Simulation summary

Compound, Space group, Theory, Volume per atom [Å^3/atom]
AlB5N6, Amm2, PBE+D3(BJ), 10